Calculated properties

Cs$_2$Fe$_2$IBr$_5$ in Cm, no. 8 by HSE -> net spin moment 0.80 μB/atom
NiFe$_2$Se$_4$(001) surface in C2/m, no. 12, 15.6 Å slab by GGA-PBEsol -> net spin moment 0.40 μB/atom
CoPd$_2$Ni$_4$(11$\bar{2}$0) surface in R3m, no. 160, 5.1 Å slab by GGA-PBEsol -> net spin moment 0.78 μB/atom
β-RbCrCl$_3$(100) surface, 12.0 Å slab by SOGGA (remark: not the ground state) -> net spin moment 0.80 μB/atom